According to DFT (PBEsol), TaRuRhAl in P4mm has a formation energy per atom of -0.66 eV/atom. At the DFT (LDA) level, half-Heusler TiPtGe in F-43m (remark: doubtful: it includes the strain energy of another functional's geometry) shows a formation energy per atom of -0.91 eV/atom. At the DFT (PBEsol) level, TiWMoNi in F-43m shows a formation energy per atom of -0.06 eV/atom. According to DFT (LDA), tetragonal NiCu2Hg in P4/mmm has a formation energy per atom of 0.06 eV/atom. At the PET-OMat-S (machine-learned potential) level, In2AlN3 in P-3m1 shows a formation energy per atom of -0.13 eV/atom. At the DFT (LDA) level, YNiBC in P4/nmm shows a formation energy per atom of -0.58 eV/atom. According to DFT (PBEsol), Heusler TiRu2Al has a formation energy per atom of -0.74 eV/atom. At the AM05 level, trigonal TaNbN in P3m1 shows a formation energy per atom of -1.04 eV/atom. At the optB88-vdW level, rhombohedral Hf2CB in R-3m shows a formation energy per atom of -0.78 eV/atom. According to DFT (r2SCAN), zircon-type lutetium vanadate in I41/amd has a formation energy per atom of -3.28 eV/atom. According to DFT (PBEsol), hexagonal HfMoN2 in P-6m2 has a formation energy per atom of -1.07 eV/atom. At the r²SCAN+D3(BJ) level, KLi2Sb in Fm-3m shows a formation energy per atom of -0.66 eV/atom.